Computed values

Task: estimate the r²SCAN with semicore states result for an O atom (bonded to 1 In, 1 Ga and 1 Zn at 1.87 to 2.12 Å) in a-InGaZnO<sub>4</sub> at a low density of 5.24 g/cm³ (quenched structure 1, no defects) (remark: such values missed their lab check; a learned potential made the glass).
Answer: ¹⁷O NMR quadrupolar coupling parameter C_Q 4.74 MHz